First-principles data

Q: What does r2SCAN+rVV10 give for FeIn2Se6Si (space group P63/mcm, #193)?
A: The maximum local magnetic moment is 3.40 μ_B, the magnetic polarization J is 0.00 T and the energy advantage of parallel spin alignment over the best alternative arrangement is -66 meV per magnetic atom.

Task: estimate the r2SCAN+rVV10 result for Br7GePtSm (space group Cmcm, #63).
Answer: atomic volume 32 Å3/atom

Task: estimate the DFT-r2SCAN result for OSrZn (space group P4/nmm, #129).
Answer: crystallographic density D_x 5.50 g cm⁻³, ΔE vs. competing phases 92 meV per atom, crystal binding energy relative to isolated atoms 3.94 eV/atom and electronic DOS g(E_F) 0.10 per eV per atom

Q: What does DFT-r2SCAN give for P4Sr3Y2 (space group Pnma, #62)?
A: The crystallographic density D_x is 3.68 g cm⁻³, the ΔE vs. competing phases is 78 meV per atom and the crystal binding energy relative to isolated atoms is 4.47 eV/atom.

Task: estimate the r2SCAN+U result for NiSi2O5 (space group P1).
Answer: crystallographic density D_x 2.90 g cm⁻³ and ΔE vs. competing phases 43 meV per atom

Task: estimate the HSE06 with spin-orbit coupling result for K7P3 (space group P63/mmc, #194).
Answer: HSE06 direct–fundamental gap difference including SOC 0.00 eV and SOC-induced band gap narrowing (HSE06) 0.02 eV

Q: What does DFT-HSE06 give for Cu2MgSe3SiTe (space group Cm, #8)?
A: The theoretical smallest valence-to-conduction band separation at the same k-point is 1.78 eV.

Task: estimate the DFT-HSE06 result for O7Ru2Sr2 (space group Fd-3m, #227).
Answer: theoretical bandgap energy 0.0 eV

Q: What does r2SCAN+rVV10 give for Be2MnSb (space group P3m1, #156)?
A: The atomic volume is 15 Å3/atom.

Q: What does r2SCAN+rVV10 give for O4PbTi (space group Cmmm, #65)?
A: The crystallographic density D_x is 7.32 g cm⁻³, the ΔE vs. competing phases is 52 meV per atom and the crystal binding energy relative to isolated atoms is 5.39 eV/atom.

Task: estimate the r2SCAN+U+rVV10 result for CrO11Si4 (space group P21, #4).
Answer: bulk modulus 36 GPa

Q: What does DFT-HSE06 give for NbO6RbSnSr (space group F-43m, #216)?
A: The theoretical bandgap energy is 5.0 eV.

Task: estimate the r2SCAN+U result for MgNiO2 (space group Fd-3m).
Answer: shear elastic modulus 121 GPa and modulus of elasticity 300 GPa

Q: What does r2SCAN+U give for F6Li2V (space group P42/mnm, #136)?
A: The atomic volume is 10 Å3/atom.

Q: What does DFT-r2SCAN give for AlPO4 (space group P-43m)?
A: The crystallographic density D_x is 3.62 g cm⁻³, the ΔE vs. competing phases is 267 meV per atom and the crystal binding energy relative to isolated atoms is 5.65 eV/atom.
Experiment gives AlPO4 (phase not stated) a density of 2566 kg/m³ (298 K).

Task: estimate the DFT-r2SCAN result for AuO4Sb (space group P21/c, #14).
Answer: formation energy from the elements -0.9 eV/atom